compound; system; method; remark; highest harmonic frequency from the guest-only partial Hessian [cm^-1]; 2nd highest guest harmonic frequency in the frozen-host approximation [cm^-1]; 3rd highest harmonic frequency from the guest-only partial Hessian [cm^-1]; 4th highest harmonic eigenfrequency of the guest with the glass immobilised [cm^-1]; 5th highest harmonic eigenfrequency of the guest with the glass immobilised [cm^-1]; 6th highest harmonic eigenfrequency of the guest with the glass immobilised [cm^-1]
glassy TiO2; one triplet O2 molecule, at rest in the lowest-energy site of one cell, centered 2 Å from the nearest atom of the pristine glass, shortest O–O contact 2.34 Å; r2SCAN+rVV10; "a learned potential made the glass; the search can miss sites where the gas takes an electron or reacts"; 1600; 340; 250; 150; 100; 80